{"formula": "F diffusion in bulk Mo", "xc": "r²SCAN", "remark": "this method missed its lab check", "sum of migration energy and any defect formation energy [eV]": 0.57}
{"formula": "Mg transport along the coincidence interface of Cu(111) with Ru(0001)", "case": "13:12 interface supercell, azimuthal rotation 16.1°, misfit strain of -2.7% and -2.7% taken up by Ru", "xc": "GGA-PBEsol", "remark": "the same calculation in r2SCAN missed its lab check; an idealized interface", "diffusion activation energy along [-101], including any defect formation [eV]": 1.57, "diffusion activation energy along [1-21], including any defect formation [eV]": 1.57, "change in diffusion activation energy from bulk to boundary (direction of lowest activation energy) [eV]": -0.30, "minimum Qgb plus segregation energy, relative to lattice diffusion [eV]": -0.50}
{"formula": "diffusion of Cl along the Σ9 (221)[1-10] symmetric tilt grain boundary of fcc Rh", "xc": "r²SCAN", "remark": "this method missed its lab check", "diffusion activation energy along [1-10], including any defect formation [eV]": 1.24, "diffusion activation energy along [11-4], including any defect formation [eV]": 1.88, "change in diffusion activation energy from bulk to boundary (direction of lowest activation energy) [eV]": -1.50, "minimum Qgb plus segregation energy, relative to lattice diffusion [eV]": -2.72}
{"formula": "Si diffusion along the Σ = 5 symmetrical [001] tilt boundary on the (210) plane in body-centred cubic W", "xc": "GGA-PBEsol", "remark": "the same calculation in r2SCAN missed its lab check", "diffusion activation energy along [1-20], including any defect formation [eV]": 4.42}
{"formula": "C diffusion along the Σ17 (410)[001] symmetric tilt grain boundary in fcc Ag", "xc": "RPBE", "remark": "the same calculation in r2SCAN missed its lab check", "diffusion activation energy along [001], including any defect formation [eV]": 0.31, "diffusion activation energy along [1-40], including any defect formation [eV]": 0.82, "change in diffusion activation energy from bulk to boundary (direction of lowest activation energy) [eV]": -0.40, "minimum Qgb plus segregation energy, relative to lattice diffusion [eV]": -0.86}
{"formula": "grain boundary diffusion of S along the Σ5 (310)[001] symmetric tilt grain boundary in fcc Au", "xc": "RPBE", "remark": "the same calculation in r2SCAN missed its lab check; may depend on the cell's width", "diffusion activation energy along [1-30], including any defect formation [eV]": 0.59, "change in diffusion activation energy from bulk to boundary (direction of lowest activation energy) [eV]": -0.04, "minimum Qgb plus segregation energy, relative to lattice diffusion [eV]": -0.77}
{"formula": "migration of H atoms through the bulk copper lattice", "xc": "GGA-PBEsol", "remark": "the same calculation in r2SCAN missed its lab check", "sum of migration energy and any defect formation energy [eV]": 0.40}
{"formula": "Sb diffusion in bulk hcp Ru", "xc": "GGA-PBEsol", "remark": "the same calculation in r2SCAN missed its lab check", "sum of migration energy and any defect formation energy [eV]": 5.01}
{"formula": "lateral Cl transport along the coincidence interface of the (111) face of Rh with the Si-terminated (111) face of 3C-SiC", "case": "4:3 supercell match, relative rotation 30°, with the strain (0.7% and 0.7%) applied to SiC", "xc": "RPBE", "remark": "the same calculation in r2SCAN missed its lab check; an idealized interface", "diffusion activation energy along [-101], including any defect formation [eV]": 2.35, "diffusion activation energy along [1-21], including any defect formation [eV]": 2.35}
{"formula": "hydrogen interfacial diffusion at the coincidence-lattice interface of Ru(0001) against N-terminated TiN(111)", "case": "16:13 supercell match, relative rotation 13.9°, with the strain (0.3% and 0.3%) applied to TiN", "xc": "GGA-PBEsol", "remark": "the same calculation in r2SCAN missed its lab check; an idealized interface", "diffusion activation energy along [2-1-10], including any defect formation [eV]": 0.70, "diffusion activation energy along [01-10], including any defect formation [eV]": 0.70, "change in diffusion activation energy from bulk to boundary (direction of lowest activation energy) [eV]": 0.11, "minimum Qgb plus segregation energy, relative to lattice diffusion [eV]": 0.12}
{"formula": "Cu diffusion along the coincidence interface of Ru(0001) with Ta-terminated WC-type TaN(0001)", "case": "16:13 supercell match, relative rotation 13.9°, with the strain (2.2% and 2.2%) applied to TaN", "xc": "GGA-PBEsol", "remark": "the same calculation in r2SCAN missed its lab check; an idealized interface; metastable, as the host can rebuild around the defect", "diffusion activation energy along [2-1-10], including any defect formation [eV]": 4.10, "diffusion activation energy along [01-10], including any defect formation [eV]": 4.10, "change in diffusion activation energy from bulk to boundary (direction of lowest activation energy) [eV]": -0.92, "minimum Qgb plus segregation energy, relative to lattice diffusion [eV]": -1.67}
{"formula": "N diffusion along the coincidence interface of Ir(111) with N-terminated WC-type TaN(0001)", "case": "matched at 16:13 surface cells, rotated by 13.9°, TaN strained by 2.7% and 2.7%", "xc": "RPBE", "remark": "the same calculation in r2SCAN missed its lab check; an idealized interface; some host atoms leave their sites in the lowest form", "diffusion activation energy along [-101], including any defect formation [eV]": 1.02, "diffusion activation energy along [1-21], including any defect formation [eV]": 1.02, "change in diffusion activation energy from bulk to boundary (direction of lowest activation energy) [eV]": -0.99, "minimum Qgb plus segregation energy, relative to lattice diffusion [eV]": -2.48}